Calculated properties

Mg2Zn3Ti5O15 (space group Cc)
functional: r2SCAN+U
formation energy: -2.88 eV/atom

hexagonal Na₂LiTaNb₂O₆ (space group P-6m2)
functional: DFT-HSE06
computed min. direct gap: 2.23 eV

orthorhombic FeNiPtCu (space group Pmmm), (111) face
functional: DFT-r2SCAN
work function: 4.99 eV

cubic MgCuP (space group F-43m), (211) face
functional: DFT-r2SCAN
remark: may be polar
E_surf: 0.90 J m⁻²

orthorhombic ordered In₀.₅Al₀.₅P (space group Pmn2₁), bands: hse06, direction: fastest, kelvin: 300, field: 100, length: 50
functional: ensemble Monte Carlo (on r2SCAN's valleys corrected by HSE06)
maximum electron drift velocity: 1.02 10⁷ cm/s
applied field needed to bring electrons to 90% of their highest drift velocity: 75 kV/cm
drop in electron drift velocity from its peak to its value at twice the peak field: 12 %
electron drift velocity at 100 kV/cm: 1.00 10⁷ cm/s
mean electron energy ⟨E⟩ (F = 100 kV/cm): 0.124 eV
electron v_avg from x = 0 to 50 nm under an applied field of 100 kV/cm: 1.02 10⁷ cm/s

tetragonal Sn₅Te₄I (space group I4/m)
functional: r2SCAN+rVV10
ωp,a: 3.42 eV
plasma frequency ωp along b: 3.42 eV
unscreened plasma frequency along c: 3.32 eV
plasma frequency maximized over polarization directions: 3.42 eV

hexagonal HgPbSb (space group P-6m2)
functional: r2SCAN+rVV10
density: 10.25 g/cm^3
energy above the convex hull of competing phases: 92 meV atom⁻¹
cohesive energy (E_coh): 2.12 eV/atom
density of states at the Fermi level: 0.42 per eV per atom

hexagonal BeCo₂O₄ (space group P6₃mc)
functional: DD-r2SCANH
computed E_gap: 3.68 eV